{"compound": "Al3InAs4", "space_group": "P-43m", "system": "Cu_Al", "method": "the study of a defect (r²SCAN, along one configuration coordinate)", "FWHM of the defect emission band at 300 K [eV]": 0.22, "Huang-Rhys factor of the defect": 5.8}